First-principles data

Compound; Symmetry; Functional; Result
Y2InC; P63/mmc; r²SCAN; "4d-projected electron count per Y site in the occupied bands 1.8; 5s-projected electron count per In site in the occupied bands 1.3; In 5s-band center vs. EF (occupied states) -4.73 eV; 5p-projected electron count per In site in the occupied bands 2.2; In 5p-band center vs. EF (occupied states) -1.32 eV; 2p-projected electron count per C site in the occupied bands 3.4"
Ba2Ca2BiSbO; I4mm; r²SCAN+rVV10; "K/μ 1.53; P-wave velocity VP 3.87 km s⁻¹; S-wave velocity VS 2.29 km s⁻¹; vm 2.53 km s⁻¹; characteristic Debye temperature Θ 241 K; lower limit of lattice thermal conductivity 0.48 W/mK"
monoclinic Li2MnF5; C2/c, No. 15; r²SCAN+U; "conduction-band density-of-states effective mass 38 m0; effective density of states at the conduction band edge at 300 K 6e+21 cm⁻³; energy distance to the next-lowest conduction band with the same spin orientation 0.00 eV; hole effective mass 18 m0; hole density-of-states effective mass 21 m0; effective DOS Nv (T = 300 K) 2.4e+21 cm⁻³"
tetragonal Mo5NiIr4; P4/mmm, No. 123; r²SCAN; nickel site moment 0.42 μ_B